According to SOGGA, Sr2AgO2I (R-3m) has a lowest optical phonon at the zone centre (negative if imaginary) of 52.14 cm⁻¹, a mean electronic relative permittivity of 4.353, an onset of strong absorption (10 per μm) of 3.134 eV, a reflectance at 589 nm of 15.98 %, a refractive index at 589 nm of 2.332 and an extinction coefficient at 589 nm of 0.000.

At the DFT (PBEsol) level, SrCu2O4 (I41/a) shows a volume of 12 Å³/atom.

At the SOGGA level, Pt4CoRuCu8 (P2/m) (remark: doubtful: it includes the strain energy of another functional's geometry) shows a formation energy of 0.0 eV/atom.

At the PET-OMat-S (machine-learned potential) level, V2MoSn (Ama2) ((010) in-plane biaxial strain of +1.5%) shows a volume of 16 Å³/atom.

According to DFT (r2SCAN), SrCu3O4 (Cmmm) has a largest spin moment on one atom of 0.573 μB.

At the hybrid DFT (HSE06) level, Al2B6N5P3 (P3m1) (+2% uniaxial strain along [1-100]) shows a calculated band gap of 0.9 eV.

At the PET-OMat-S (machine-learned potential) level, YbBiO4 (I41/amd) (remark: doubtful: the cell is unstable against strain in DFT) shows an elastic constant C11 of 169.9 GPa, an elastic constant C12 of 51.51 GPa, an elastic constant C13 of 84.16 GPa, an elastic constant C33 of 272.3 GPa and an elastic constant C44 of 37.64 GPa.

According to DFT (LDA), BaTl2Se2O8 (R-3m) has a calculated smallest direct gap of 3.947 eV.

At the DFT (PBEsol) level, Zr2Ni3Si4 (P-3m1) shows a volume of 15 Å³/atom.

According to DFT (r2SCAN), Ni3Au2Zn3 (P-4m2) (uniaxial [001] strain of +0.75%) has a mean transverse strain of -0.301 %.

According to vdW-DF-cx, Ru2Co3Ga (Cmmm) has a density of states within about 0.2 eV of the Fermi level of 1.080 states/eV per atom, a spin polarisation near the Fermi level of 1.24 % and a largest spin moment on one atom of 0.794 μB.

At the DFT (PBEsol) level, Ni2Cu4Al9 (P-3m1) (at 5 GPa) shows a volume of 14 Å³/atom.

According to DFT (PBEsol), KTaN2 (Fd-3m) (remark: doubtful) has a hole mass (harmonic mean over directions) of 0.510 m_e.

At the DFT (LDA) level, WCo7 (Fm-3m) shows a volume of 11 Å³/atom.

According to MACE-MPA-0 (machine-learned potential), Ga3Cd2 (R-3m) has a formation energy of 0.1 eV/atom.

At the DFT (LDA) level, Ge3S2Te4 (P3m1) shows a calculated band gap of 0.0 eV.

At the SevenNet-l3i5 (machine-learned potential) level, Ti3AlN2 MAX phase shows a volume of 12 Å³/atom.

At the DFT (PBEsol) level, Ti2Ru7 (Fmmm) shows a density of states within about 0.2 eV of the Fermi level of 1.256 states/eV per atom.

At the PET-OMat-S (machine-learned potential) level, Cu2CrGeSe4 (I-42m) (remark: without LO-TO splitting) shows a highest zone-center phonon frequency of 237 cm-1.

At the DFT (PBEsol) level, InGaSSe (Pmn21) ((001) in-plane biaxial strain of +1%) (remark: doubtful: it relaxed to a cell whose proportions differ from the given one's by over 8%) shows a hole mass (harmonic mean over directions) of 0.464 m_e, an energy relative to the unstrained cell of 0.665 meV/atom and a mean in-plane stress, positive in tension of 0.647 GPa.

According to hybrid DFT (HSE06), TlUF6 (R-3) (remark: doubtful: it includes the strain energy of another functional's geometry) has a formation energy of -3.4 eV/atom.

At the DFT (r2SCAN) level, InFeGaF6 (C2) (90° spiral spin structure) shows a largest spin moment on one atom of 3.465 μB and an energy relative to the parallel start of -0.04 meV per Fe atom.

According to DFT (r2SCAN), Ga4NP2Sb (P3m1) has a volume of 20 Å³/atom.

At the DFT (PBEsol) level, Rb3ReH6 (Fm-3m) shows a density of states within about 0.2 eV of the Fermi level of 0.626 states/eV per atom, a spin polarisation near the Fermi level of -100 %, a shear modulus (Hill average) of 14.01 GPa, a Young's modulus (Hill average) of 35.23 GPa, an elastic constant C11 of 51.27 GPa and an elastic constant C12 of 10.62 GPa.

At the MACE-MPA-0 (machine-learned potential) level, infinite-layer GdNiO2 shows an elastic constant C44 of 49.33 GPa, a Poisson's ratio (Hill average) of 0.283, a longitudinal speed of sound in a polycrystal of 5.657 km/s, a transverse speed of sound in a polycrystal of 3.112 km/s and an elastic Debye temperature of 447.7 K.

According to TPSS, FeCo2PtN (P4/mmm) (ε_biax = +2% in the (001) plane, all other strains zero) has a calculated band gap of 0.0 eV.

At the SevenNet-0 (machine-learned potential) level, Li3CoC4 (Immm) shows a volume of 10 Å³/atom.

At the hybrid DFT (HSE06) level, Ta4NbC5 (I4/m) shows a density of states within about 0.2 eV of the Fermi level of 0.269 states/eV per atom.

According to DFT (r2SCAN), Y2PtZn (P4/mmm) has a density of states within about 0.2 eV of the Fermi level of 0.529 states/eV per atom, a mean Fermi velocity of 5.145 10⁵ m/s, a shear modulus (Hill average) of 39.16 GPa, a Young's modulus (Hill average) of 101.8 GPa, an elastic constant C11 of 141.5 GPa and an elastic constant C12 of 66.95 GPa.

According to BEEF-vdW, PdCu4 (Immm) has a formation energy of -0.1 eV/atom.

At the DFT (r2SCAN) level, MnPd3 (P63/mmc) shows a bulk modulus of 161 GPa.

According to DFT (r2SCAN), GeSi7 (Cm) ((010) in-plane biaxial strain of -1.6%) has a mean electron effective mass of 0.28 m_e.